First-principles data

Crystal & Case & Theory & Remark & Infrared intensity (per cell, field normal to the surface) [km/mol] \\
\hline
β-Si3N4(0001) with 6.0 NH2/nm² and 6.0 NH/nm² & band of the rock of NH2 bonded to Si (3 modes per cell) at the reacting site before the step N-H* + Hf(OMe)4 → N-Hf(OMe)3* + MeOH, cell covering 1.5 square nanometres & DFT-PBEsol & not checked against measurements; less sure, as it couples to atoms that were held & 4.3 \\
bare silicon (001) surface with a 2×1 reconstruction & band of the Si-H stretch of SiH bonded to three Si (one mode per cell) at the reacting site after the step Si2H6(g) → Si2H5* + H* (at neighbouring atoms of two dimers in one row (bare Si and bare Ge)), cell covering 2.4 square nanometres & r²SCAN+rVV10 & not checked against measurements; this method's intensities are noisy on Si and Ge, and weak ones by twofold or more; the product may have lower forms & 12 \\
α-cristobalite SiO2(101) with a single-silanol density of 4.9 nm⁻² & band of the scissor of NH2 bonded to Hf (one mode per cell) at the reacting site after the step O-HfCl3* + NH3 → O-HfCl2(NH2)* + HCl (earlier: HfCl4 binds at O-H and loses Cl as HCl), cell covering 1.6 square nanometres & DFT-PBEsol & not checked against measurements; the product may have lower forms & 7.7 \\
hydroxylated monoclinic HfO2(-111), with 2.3 terminal OH, 2.3 bridging OH and 2.3 H2O per nm² & band of the bend of OH bonded to two Hf (the higher in wavenumber of 2 such; 3 modes per cell), 1.3 nm² cell & r²SCAN+rVV10 & not checked against measurements & 13 \\
AlN(10-10) slab with a single H adsorbed on every top-layer N and a single NH2 on every top-layer Al & band of the scissor of NH2 bonded to Al (6 modes per cell) at the reacting site before the step N-H* + MoO2Cl2 → N-MoO2Cl* + HCl, cell covering 0.9 square nanometres & r²SCAN+rVV10 & not checked against measurements & 110 \\
(0001)-oriented α-Al2O3 with a hydroxylated surface (15.3 bridging OH sites/nm²) & band of the bend of OH bonded to Hf (mixed with the bend of OH bonded to two Al; one mode per cell) at the reacting site after the step O-HfCl3* + H2O → O-HfCl2(OH)* + HCl (earlier: HfCl4 binds at O-H and loses Cl as HCl), cell covering 1.4 square nanometres & rev-vdW-DF2 & not checked against measurements; the product may have lower forms; less sure, as it couples to atoms that were held & 0.5 \\
Ga2O3(010) (β phase, hydroxylated, terminal OH 5.8/nm², bridging OH 5.8/nm²) & band of the torsion of OH bonded to Ga (the higher in wavenumber of 2 such; 2 modes per cell), cell covering 1.4 square nanometres & r²SCAN+rVV10 & not checked against measurements; noisy force constants & 24 \\
sphalerite-type ZnS(110) with a 2:1 mix of molecular and dissociated (SH + H) H2S, totaling one molecule per surface Zn & band of the bend of SH bonded to three Zn (mixed with the rock of SH2 bonded to Zn; bend of SH bonded to Zn; 5 modes per cell), cell covering 1.2 square nanometres & DFT-PBEsol & not checked against measurements & 1.6 \\
diamond(111) with 1 ML of H (one on each surface C atom) & band of the antisymmetric Si-C stretch of CH3 bonded to Si (mixed with the rock of CH3 bonded to Si; 2 modes per cell) at the reacting site after the step C-H* + SiMe3(NMe2) → C-SiMe3* + HNMe2, cell covering 0.9 square nanometres & rev-vdW-DF2 & not checked against measurements; the product may have lower forms & 0.0 \\
bare Ru(0001) & band of the B-Cl stretch of Cl bonded to B and Ru (mixed with the Ru-B stretch of B bonded to two Cl and three Ru; one mode per cell) at the reacting site after the step BCl3 → BCl2* + Cl*, 1.0 nm² cell & r²SCAN+rVV10 & not checked against measurements; the product may have lower forms & 21 \\
Si0.5Ge0.5(100)-(2×1), with one H on each dimer atom & band of the Ge-H stretch of GeH bonded to Ge and two Si (2 modes per cell), 1.2 nm² cell & rev-vdW-DF2 & not checked against measurements; one random arrangement of the alloy & 29 \\